Computed values

r2SCAN+rVV10 run on HfO₂:Ca (3.12 cat%) in the monoclinic P21/c phase with compensating V_O on 1.56% of sites, polar-phase (111) in-plane lattice, ε∥ = +3%, this phase in its lowest-energy epitaxial orientation, single quasirandom Hf₃₁CaO₆₃ supercell finished: mean Born charge of calcium = 2.58 e, mean Born charge of hafnium = 5.12 e, mean Born charge of oxygen = -2.56 e